When Sr8V6O19 (C2) is calculated with r²SCAN+U, the enthalpy of formation is -2.94 eV atom⁻¹.
When Sc3InS6 (R3) is calculated with Boltzmann equation in r²SCAN+rVV10, the r2SCAN BTE coherent share of κ_lat at 300 K is 9.18 %, the ratio of maximum to minimum directional lattice thermal conductivity at 300 K from the Boltzmann transport equation with the r2SCAN functional is 1.16, the minimum over directions of the lattice thermal conductivity κl at 300 K from r2SCAN Boltzmann transport is 2.94 W/m-K, the r2SCAN Boltzmann-equation mean phonon linewidth relative to frequency at 300 K is 2.21 % and the average lattice thermal conductivity at 300 K from the Boltzmann transport equation with r2SCAN is 3.10 W/m-K.